Calculated properties

1. the gas-phase reaction SiH3(StBu) → SiH3(SH) + Me2C=CH2: CCSD(T)//PBE0-D3(BJ) (remark: not checked against measurements) enthalpy of activation, ΔH‡, at T = 298 K for one step 233.0 kJ/mol
2. 3C-SiC [F$\bar{4}$3m], ruthenium interstitial defect, in the lowest-energy configuration along its migration path: DFT-PBEsol (remark: a rival form or path lies close; not checked against measurements) isotropic elastic dipole in charge state +2 with the Fermi level at the VBM (positive for lattice expansion) 17.6 eV